Crystal & Symmetry & Case & Functional & Remark & Result \\
\hline
tetragonal In$_2$SbSe & P4/mmm & - & HSE & doubtful & ⟨v$_F$⟩ 10.06 10⁵ m/s \\
LuNiCuZn & R3m & - & PET-OMat-S (machine-learned potential) & - & volume per atom 16.3 Å³/atom \\
CaGa2SiN4 & I-42m & - & HSE06+BSE & - & n at 589 nm including e–h interaction 2.397 \\
BeHg3S4 & I-42m & +0.5% biaxial strain in the (001) plane & r2SCAN+D3(BJ)-ATM & - & volume per atom 22.2 Å³/atom \\
triclinic PbZr$_2$Ca$_2$GeO$_{10}$ & P1 & - & LDA & doubtful & hole effective mass (harmonic mean over directions) 3.972 m₀ \\
rhombohedral V$_4$Si$_3$Ge & R3 & - & HSE & - & minimum optical phonon frequency ω$_{min}$ at the Γ point (imaginary modes negative) 139.8 cm⁻¹ \\
tetragonal AlAuNi$_2$ & P4/mmm & - & r²SCAN & - & electrical resistivity at 300 K 22.2 μΩ cm \\
trigonal Ge$_3$Si & P3m1 & biaxially strained by -1% in the (0001) plane & PET-OMat-S (machine-learned potential) & - & volume per atom 22.5 Å³/atom \\
trigonal In$_4$SnTe$_7$ & P$\bar{3}$m1 & - & rVV10 & - & volume per atom 32.6 Å³/atom \\
tetragonal SnCaAgNaS$_4$ & I$\bar{4}$ & - & MACE-MPA-0 (machine-learned potential) & - & elastic stiffness coefficient c$_{44}$ 15.11 GPa; Hill-averaged Poisson ratio 0.381; speed of sound (longitudinal, polycrystalline) 3.917 km/s; transverse sound velocity v$_t$ of the polycrystalline aggregate 1.720 km/s; θ$_D$ from the mean sound velocity 190.7 K \\
RbVBr3 & P63/mmc & - & WC & not the ground state; doubtful: it includes the strain energy of another functional's geometry & formation energy from the elements -1.33 eV atom⁻¹ \\
wurtzite boron phosphide & P6$_3$mc & - & HSE & doubtful: it includes the strain energy of another functional's geometry & E − E$_{ZB}$ 12.50 meV atom⁻¹ \\